crystal; space group; case; theory; volume [Å³ per atom]
W₂TiMoS₈; P3m1; under biaxial strain of +0.8% in the (0001) plane; r2SCAN+rVV10; 19